crystal & case & functional & remark & shortest C–C bond length [angstrom] & largest bonded C–C distance [angstrom] & C–Si bond length to the surface [angstrom] & height along the surface normal, measured from the adsorbate-free slab's topmost heavy atom [angstrom] \\
\hline
Si(100)-(2×1) with two Cl atoms per dimer, one at each end & C atom (in C6H10; bonded to 2 C, and to Si of the surface) of reacted 3-hexyne (turned into C6H10Cl (with Cl from the slab, on Si)), adsorption density 0.85 nm⁻² & r2SCAN+rVV10 & other products may be lower & 1.34 & 1.52 & 1.88 & 0.0 \\